DFT results

formula, space group, case, functional, result
Hf (hafnium), "P63/mmc, #194", "H trapped at a vacancy, H at a site neighboring 3 Hf", DFT (r2SCAN), d_min(H-Hf) 1.98 Å; off-centre distance of hydrogen from the closest ideal hafnium site (vacated) 1.74 Å
HfC (hafnium carbide), "Fm-3m, #225", "H trapped at a vacancy of C, H at a site neighboring 6 Hf", DFT (r2SCAN), d_min(H-Hf) 2.44 Å; off-centre distance of hydrogen from the closest ideal carbon site (vacated) 0.00 Å